First-principles data

| crystal | system | functional | remark | ΔZPE of the pre-reaction complex (vs. free molecule + bare glass) [eV] |
|---|---|---|---|---|
| BSG (Si₃₀B₈O₇₂, B:Si = 4:15) | reaction B-O + H2 → B-H + H-O of one molecule with one B-O bond, attack on B with 3 O ligands, at one bond of length 1.37 Å selected for a low TS, leaving O attached to 1 B and 1 Si at 125° relative to the bond | r2SCAN+rVV10 | the glass is a bond-switching model | 0.05 |
| Si-rich a-SiN:H with 13 at.% H (Si₅₂N₅₆H₁₆ model) | reaction Si-H + H2 → Si-H + H2 of one molecule with one Si-H bond, for one reaction site picked to give a low-energy product, where H bonded to 1 Si is displaced from Si bonded to 2 H and 2 N, breaking a 1.48 Å bond | r2SCAN+rVV10 | the glass is a bond-switching model | 0.09 |